First-principles data

Formula	Space group	Case	Method	Remark	Shortest interatomic distance [Å]
GeMoSi	C2/m, no. 12	-	DFT (PBEsol)	-	2.582
AsNbP	C2/m, no. 12	-	r2SCAN meta-GGA	-	2.221
Al2GaInN4	Cm, no. 8	-	DFT (PBE)	-	1.881
R-Nb2O5	C2/m, no. 12	-	DFT (PBEsol)	-	1.789
Cd2Ni3Sn2	C2/m, no. 12	-	DFT (PBE)	-	2.585
O3Pb2	P2_1/c, no. 14	-	DFT (PBE)	-	2.146
β-NOTa	-	-	DFT (PBE)	-	2.026
Cu2IN	C2, no. 5	-	DFT (PBEsol)	-	1.835
Ge2Re	C2/m, no. 12	-	r2SCAN meta-GGA	-	2.485
HfO4Zr (001)	P2_1, no. 4	15.9 Å film	DFT (PBE)	-	1.934
GeSnTe2	Cm, no. 8	-	DFT (PBEsol)	-	2.860
monoclinic O2Tc	-	-	DFT (PBEsol)	-	1.920
GeRu2Si	P2_1, no. 4	-	DFT (PBEsol)	-	2.395
AlAs2Ga3P2	Cm, no. 8	-	r2SCAN meta-GGA	-	2.363
GeMn2Si	P2_1, no. 4	-	DFT (PBEsol)	-	2.286
CoNiGeSi	P21	-	DFT (PBE)	-	2.359
O7Sc2SiTi	Cm, no. 8	-	DFT-LDA	-	1.615
La3LuO6	Cm, no. 8	-	r2SCAN meta-GGA	-	2.158
CoGe2Pd	P2_1, no. 4	-	DFT (PBEsol)	-	2.364
antifluorite Li2Se (110)	-	12.8 Å film	r2SCAN meta-GGA	doubtful	2.496
HfTiO4	P21	-	DFT (PBEsol)	-	1.873
Sc2InN3	P21/m	-	DFT (PBEsol)	-	2.188
NaY2ScS4	C2/m	-	DFT (PBE)	-	2.667
CdO4Zn3	Cm, no. 8	-	DFT (PBEsol)	-	1.948
Al3Cu3Ru4	C2/m, no. 12	-	r2SCAN meta-GGA	-	2.450
Mg4S5Zn	C2/m, no. 12	-	DFT (PBE)	-	2.573
Cu3Mn2	C2/m, no. 12	-	DFT (PBEsol)	-	2.530
beta-GaInO3	-	-	DFT (PBEsol)	-	1.832
Pb2SnS2Se	Cm	-	DFT (PBE)	-	2.780
NiCuSe2S2	P2/m	-	DFT (PBEsol)	-	2.104
Ge3Sn4	C2/m, no. 12	-	DFT (PBEsol)	-	2.809
Ag2CuSn	P2_1/m, no. 11	-	DFT (PBEsol)	-	2.696